La16ThScZn18Si18 in P-6 by r2SCAN -> formation energy -0.70 eV per atom
Tl₂CdO₂ in #186 by HSE06 -> calculated band gap 1.16 eV
Nb₄W₂AgBi in #63 by r2SCAN -> density 11.22 g/cm³, cohesive energy 5.76 eV/atom, states at Fermi level 0.87 per eV per atom
Sr4TiO6 in I4/mmm by r2SCAN -> formation energy -3.20 eV per atom